First-principles data

compound	space group	system	method	result
hexagonal Hf2CAs	P6_3/mmc	-	SevenNet-0 (machine-learned potential)	elastic tensor component C44 96.29 GPa; polycrystalline Poisson's ratio ν (Hill average) 0.310; polycrystalline longitudinal elastic wave velocity v_l 4.763 km s⁻¹; v_t (polycrystal) 2.499 km s⁻¹; elastic-constant Debye temperature T_D 331.1 K
rhombohedral TlCrF6	R-3	(0001)-plane biaxial strain: +1.5%	SOGGA11-X	theoretical band-gap energy 6.15 eV